formula; space group; system; functional; remark; result
hydroxylated anatase TiO2(001), with 4.7 terminal OH per nm²; -; "surface O atom (bonded to Ti, and to Al of the adsorbate; 0.2 Å below the adsorbate-free surface's top heavy atom) beside the adsorbed product of the step O-H* + AlCl3 → O-AlCl2* + HCl, coverage 0.78 per nm²"; r2SCAN on r2SCAN+rVV10 geometries; "the real surface's full reconstruction is left out; the product may have lower forms"; "Bader charge on O in the ground state -1.27 e; Bader charge of O with the core hole (hole charge included) -0.77 e"
monoclinic HfO2; P21/c; Sr_Hf–H_i complex, charge state -1; DFT-r2SCAN; -; "net Bader charge of one oxygen atom located 1.2 Å from the centre of the defect -1.34 e; q_Bader(O) for one atom 2.3 Å from the defect center (lower of 2 distinct values at this distance) -1.35 e; Bader charge on a single O atom at 2.3 Å from the defect centre, the higher of 2 distinct values there -1.28 e; net Bader charge of one oxygen atom located 2.4 Å from the centre of the defect -1.35 e; net Bader charge of one hafnium atom located 2.8 Å from the centre of the defect 2.64 e; net Bader charge of one oxygen atom located 2.8 Å from the centre of the defect -1.29 e"
bare (111) face of Cu2O; -; "O atom (bonded to C, and to Cu of the surface; accepting an H bond from O) of intact adsorbed acetylacetone (enol), adsorption density 0.81 nm⁻²"; r2SCAN on r2SCAN+rVV10 geometries; "another termination may be more stable; the surface is metastable, as it has a lower form; includes a rearrangement of the slab; less sure, as electrons probably drifted into a level that the hole pulls down"; "Bader charge of O with the core hole (hole charge included) -0.74 e; adsorbate Bader electron gain in the core-hole state (overstates charge transfer) 0.22"
bare monoclinic-phase ZrO2 (-111) substrate; -; "surface O atom (bonded to 2 Zr, and to Zn of the adsorbate; level with the adsorbate-free surface's top heavy atom) beside intact adsorbed ZnEt2, adsorption density 0.75 nm⁻²"; r2SCAN on r2SCAN+rVV10 geometries; -; "Bader charge on O in the ground state -1.26 e; Bader charge of O with the core hole (hole charge included) -0.79 e"
(101)-oriented α-cristobalite SiO2 with a single-silanol surface concentration of 4.9 × 10¹⁴ cm⁻²; -; "O atom (in C10H10LaO3; bonded to 2 O) of the adsorbed product of the step O-La(C5H5)2* + O3 → O-La(C5H5)(C5H5O3)* (earlier: LaCp3 binds at O-H and loses Cp as CpH), adsorption density 0.61 nm⁻²"; r2SCAN on r2SCAN+rVV10 geometries; "the product may have lower forms; less sure, as electrons probably drifted into a level that the hole pulls down"; "Bader charge of O with the core hole (hole charge included) 0.01 e; adsorbate Bader electron gain in the core-hole state (overstates charge transfer) 0.11"
hydroxylated wurtzite ZnO(0001), with 5.6 bridging OH per nm²; -; "surface O atom (bonded to 2 H and Zn; donating 2 H bonds to O; 0.6 Å above the adsorbate-free surface's top heavy atom) beside reacted Si2Cl6 (split into Cl5Si2 (on O) and Cl (on Zn)), coverage 0.92 per nm²"; r2SCAN on r2SCAN+rVV10 geometries; "the slab has an unscreened polarization field; other products may be lower"; "Bader charge on O in the ground state -1.34 e; Bader charge of O with the core hole (hole charge included) -0.89 e"
hydroxylated bixbyite Y2O3(111) surface with 3.1 bridging OH groups per nm²; -; "O atom (in C2F3O2; bonded to C, and to 2 Y of the surface) of the adsorbed product of the step OH* + CF3COOH → O2CCF3* + H2O, adsorption density 0.52 nm⁻²"; r2SCAN on r2SCAN+rVV10 geometries; the product may have lower forms; "Bader charge on O in the ground state -1.27 e; Bader charge of O with the core hole (hole charge included) -0.74 e; adsorbate Bader electron gain in the core-hole state (overstates charge transfer) 0.23"